Simulation summary

- Cu2Ga2SeTe3 (C2), neutral Ga-on-Cu antisite, 32-atom cell, from the pure elements: r2SCAN+D3(BJ)-ATM+SOC (remark: doubtful: it includes the strain energy of another functional's geometry) formation enthalpy 1.6 eV
- tetragonal La$_{2}$MgGe$_{2}$ (P4/mbm), Ge$_{\mathrm{Mg}}^{×}$, 30-atom cell, from the pure elements: HSE (remark: doubtful: it includes the strain energy of another functional's geometry) formation enthalpy 0.5 eV
- triclinic Al$_{11}$RuY (P$\bar{1}$), V$_{\mathrm{Al}}^{×}$ (next to 10 Al), 26-atom cell, from the pure elements: mBEEF (remark: doubtful: it includes the strain energy of another functional's geometry) formation enthalpy -0.3 eV
- orthorhombic AlIn$_{3}$P$_{3}$As (Pmm2), P$_{\mathrm{Al}}^{×}$, 32-atom cell, from the pure elements: HSE (remark: doubtful: it includes the strain energy of another functional's geometry) formation enthalpy 3.3 eV
- Zr3PdCu2Al3 (P31m), neutral Cu-on-Al antisite, 27-atom cell, from the pure elements: r2SCAN+rVV10 formation enthalpy 1.4 eV
- trigonal Pt$_{5}$S$_{4}$Se$_{5}$Te (P3m1), V$_{\mathrm{Pt}}^{×}$ (site 4 of 5), 45-atom cell, from the pure elements: optB88-vdW (remark: doubtful: it includes the strain energy of another functional's geometry) formation enthalpy 2.7 eV
- Mg2CdZn5O8 (R3m), neutral Cd interstitial, 48-atom cell, from the pure elements: r2SCAN+D3(BJ)-ATM formation enthalpy 3.3 eV
- tetragonal FeMo$_{3}$V$_{4}$ (P4/mmm), Fe$_{\mathrm{Mo}}^{×}$ (8-fold site), 32-atom cell, from the pure elements: GGA-PBEsol formation enthalpy 0.0 eV
- tetragonal Ga$_{3}$Pt$_{4}$CaSr$_{2}$ (P$\bar{4}$m2), V$_{\mathrm{Pt}}^{×}$ (site 1 of 3), 30-atom cell, from the pure elements: PET-OMat-S (machine-learned potential) formation enthalpy 1.3 eV
- monoclinic Zn$_{3}$Cd$_{4}$MgS$_{8}$ (Cm), V$_{\mathrm{S}}^{×}$ (site 8 of 8), 32-atom cell, from the pure elements: r²SCAN formation enthalpy 3.2 eV
- monoclinic ScYLi$_{2}$Se$_{4}$ (P2/m), Li$_{\mathrm{Y}}^{×}$, 32-atom cell, from the pure elements: LDA (remark: doubtful: it includes the strain energy of another functional's geometry) formation enthalpy 4.8 eV
- cubic GaAu$_{2}$Mn (Fm$\bar{3}$m), Mn$_{\mathrm{Au}}^{×}$, 32-atom cell, from the pure elements: MACE-MPA-0 (machine-learned potential) formation enthalpy 0.6 eV
- monoclinic SnAgYTe$_{3}$ (P2$_{1}$/m), V$_{\mathrm{Ag}}^{×}$, 24-atom cell, from the pure elements: vdW-DF-cx (remark: doubtful: it includes the strain energy of another functional's geometry) formation enthalpy 0.9 eV
- cubic NiCdCs$_{2}$F$_{6}$ (Fm$\bar{3}$m), V$_{\mathrm{F}}^{×}$, 30-atom cell, from the pure elements: GGA-PBEsol (remark: not the ground state) formation enthalpy 4.3 eV
- orthorhombic AlGa$_{3}$Sb$_{4}$ (C222$_{1}$), V$_{\mathrm{Ga}}^{×}$ (site 1 of 2), 32-atom cell, from the pure elements: SCAN+rVV10 (remark: doubtful: it includes the strain energy of another functional's geometry) formation enthalpy 2.6 eV
- SnGe3Si6 (Imm2), neutral O interstitial, 30-atom cell, from the pure elements: vdW-DF2 (remark: doubtful: it includes the strain energy of another functional's geometry) formation enthalpy -2.8 eV